Computed values

DFT (r2SCAN) run on tetragonal YNi2GeP [I4mm], on the lattice of YRu2GeP finished: ρ × λ parallel to the c axis = 9.905 10⁻¹⁶ Ω m²